Simulation summary

According to r2SCAN meta-GGA, tetragonal Mg-Cu-Bi compound Mg4Cu3Bi4 (#115) has a volume per atom of 22.7 Å³ per atom.
At the r²SCAN+rVV10 level, rhombohedral lead copper iodide (PbCuI3) (#160) shows a volume per atom of 35.7 Å³ per atom.
At the mBJ level, rhombohedral Sc2SiI2 (#166) shows a theoretical TB-mBJ direct–fundamental bandgap difference ΔEg of 0.61 eV.
At the r2SCAN meta-GGA level, hexagonal La-Pt-Tl compound LaPtTl (#189) shows a magnetic moment per atom of 0.00 Bohr magnetons per atom.
According to r²SCAN+rVV10, the (110) face of tetragonal lanthanum platinum boride (LaPt3B) (#99) has an E_surf of 1.79 J/m^2.
At the VASP (PBE) level, 1e15 cm⁻³ doped AlAs of thickness 0.7 µm shows a V_(BR) of 30.9 V, a threshold energy for electron-initiated impact ionization of 2.98 eV and an electric field at αp = 10⁴ cm⁻¹ of 0.482 MV/cm.
According to GGA-PBE, the (221) face of cubic copper zinc telluride (CuZn3Te4) (#215) has an E_surf of 0.33 J/m^2.
At the r2SCAN meta-GGA level, trigonal CdSnP2S6 (#163) shows a magnetic moment per atom of 0.00 Bohr magnetons per atom.
At the GGA-PBE level, the (110) surface of Ba4BiAs (P4/nmm) shows an E_vac − EF of 2.00 eV.
According to r²SCAN+rVV10, NaPdGa (P4/nmm) has a magnetic moment per atom of 0.00 Bohr magnetons per atom.
Experiment gives CdGa2S4 (I-4) a smallest direct gap of 3.44 eV (direct, optical absorption). Experiment gives CdGa2S4 (defect chalcopyrite, I-4) a density of 4.03 g/cm³. At the HSE06+D3 level, tetragonal cadmium gallium sulfide (CdGa2S4) (#115) shows a theoretical smallest direct band-gap energy Eg,dir of 2.16 eV, a density ρ of 4.06 g/cc and an energy relative to competing phases of 151 meV atom⁻¹.
At the r²SCAN+rVV10 level, PbSnTe2 (R-3m) shows a volume per atom of 33.0 Å³ per atom.